1. CoCrS2Br2, sheet: PBEsol electron affinity 5.49 eV